First-principles data

Task: estimate the r2SCAN result for VSe (space group Pnma, no. 62).
Answer: formation energy from the elements -0.68 eV per atom